According to r²SCAN+U, Rb$_2$Ni$_3$InF$_{12}$ (space group R-3m, rhombohedral) has a 5p-projected electron count per In site in the occupied bands of 0.5, an E$_F$-referenced center of mass of the occupied In 5p partial DOS of -4.14 eV, a 2p-projected electron count per F site in the occupied bands of 5.7 and an E$_F$-referenced center of mass of the occupied F 2p partial DOS of -3.22 eV.
According to r2SCAN, La8In3 (space group C2/m) has a bulk modulus K of 35 GPa.
According to r²SCAN+rVV10, Li$_2$BaSnTe$_4$ (space group I-42m, tetragonal) has a distance between the nearest tin and tellurium atoms of 2.75 angstrom, a distance between the nearest lithium and tellurium atoms of 2.85 angstrom and a distance between the nearest barium and tellurium atoms of 3.57 angstrom.
According to r²SCAN+rVV10, Ac$_4$Ir$_2$S (space group R-3m, rhombohedral) has an ω$_p$ of 0.66 eV, an rms band velocity at the Fermi level of 2.19 ×10⁵ m/s, a bulk resistivity × electron mean free path of 272 ×10⁻¹⁶ Ω m², a minimum plasma energy ħω_p of 0.42 eV, a maximum plasma energy ħω_p of 0.75 eV and a ρ × λ (best axis) of 218 ×10⁻¹⁶ Ω m².
According to r2SCAN, spinel HgAl$_2$Se$_4$ has a (V$_{xx}$ − V$_{yy}$)/V$_{zz}$ at the Se site of 0.00.
At the r²SCAN+U level, RbCrAs2O7 (space group P-1) shows a 4p-projected electron count per Rb site in the occupied bands of 6.0, an occupied Rb 4p band center relative to the valence band maximum of -9.01 eV, a 3d-projected electron count per Cr site in the occupied bands of 4.0, an occupied Cr 3d band center relative to the valence band maximum of -1.90 eV, a 4s-projected electron count per As site in the occupied bands of 0.5 and an occupied As 4s band center relative to the valence band maximum of -9.31 eV.
At the r²SCAN+U level, BaNd2Mn2O7 (space group I4/mmm) shows an unscreened intraband plasma energy of 2.28 eV, a lowest of the three principal unscreened plasma energies of 0.35 eV, a lowest-energy plasmon of 11.36 eV, an α$_s$ (opaque sample) of 75 %, a luminous transmittance of a 10 nm thick film of 85 % and a hyperbolic bandwidth of 0.69 eV.
According to r2SCAN, AgHgPuO$_5$ (space group C2/c, monoclinic) has a volume per atom of 16.7 Å3/atom.
According to r2SCAN, Mg2InGa2 (space group P4/mbm) has a color coordinate L* of 94, a CIELAB red-green coordinate a* of 0.00, a b* value of 2 and a CIELAB chroma C* of 2.
According to r2SCAN, Rb3NpF8 (space group I4/mmm) has a density of 4.67 g/cm3.
At the r2SCAN level, CsKMo$_3$O$_{10}$ (space group P-1, triclinic) shows a shear modulus of 10.9 GPa, an E-modulus of 28.1 GPa, a Poisson's ratio ν of 0.29, a density of 4.05 g/cm3, a bulk modulus B of 18.5 GPa and an A$_U$ of 2.7.
At the r2SCAN level, K$_2$PdTe$_3$O$_{12}$ (space group R-3m, rhombohedral) shows a distance between the nearest tellurium and oxygen atoms of 1.89 angstrom, a distance between the nearest palladium and oxygen atoms of 1.98 angstrom and a distance between the nearest potassium and oxygen atoms of 2.93 angstrom.
At the r2SCAN level, Sr4Pd3In (space group Pmm2) shows a formation enthalpy of -0.57 eV atom⁻¹.
According to r²SCAN+rVV10, Ta$_3$TeIBr$_6$ (space group P3m1, trigonal) has an n-type DOS effective mass of 5.5 mₑ, an effective conduction band density of states (300 K) of 3.2e+20 cm⁻³, an energy separation between the two lowest conduction bands of 0.89 eV, a hole effective mass of 6.7 mₑ, a density of states effective mass of holes of 10 mₑ and a valence band effective density of states N$_v$ at 300 K of 8.2e+20 cm⁻³.
At the r2SCAN level, Pd$_{12}$AuB$_4$ (space group Im-3, cubic) (remark: metallic, and in good metals electrons carry most of the heat) shows a Pugh's ductility index (B/G) of 5.90, a longitudinal sound velocity of 4.34 km/s, a transverse speed of sound of 1.61 km/s, an average elastic wave velocity v$_m$ of 1.83 km/s, a Debye characteristic temperature of 227 K and a minimal lattice thermal conductivity (k$_{min}$) of 0.73 W/m·K.
At the r2SCAN level, AcAlNpO$_6$ (space group P312, trigonal) shows a conduction-band effective mass parallel to the ab plane of 8.2 mₑ and a c-axis electron effective mass of 26 mₑ.